We ran r²SCAN on sodium chromium oxide (NaCrO2) in C2/m and found that its minimum first-shell coordination distance d_min of Cr is 2.016 Å and its maximum first-shell Cr–neighbour separation r_max is 2.017 Å.